| Compound | Space group | Theory | Result |
|---|---|---|---|
| Ba8AgGa2 | No. 12 | DFT (r2SCAN) | C46 0.1 GPa |
| Cs2TlVI6 | No. 12 | r2SCAN+U+rVV10 | CBM effective mass 7.20 mₑ |